Compound; Case; Method; Remark; Quadrupole coupling C_Q of ⁶⁷Zn [MHz]
InGaZnO4 in a low-density amorphous state at 4.75 g/cm³; Zn atom (bonded to 4 O at 1.91 to 2.09 Å), quenched sample no. 2, free of defects; r²SCAN with semicore states; "such values missed their lab check; a learned potential made the glass"; 14.0